DFT results

With DFT-HSE06, we obtain for intermetallic RhAl3 [P6_3/mmc] a calculated E_gap of 0.00 eV.